Q: What does RPBE//r2SCAN+rVV10 give for the reaction H2 → H* + H* on 1 ML H(fcc)/Ru(0001) (simulation cell cross-section 1.01 nm²) (remark: not checked against measurements; the product is barely a minimum)?
A: The energy change of reaction from isolated reactants to adsorbed products is 1.07 eV.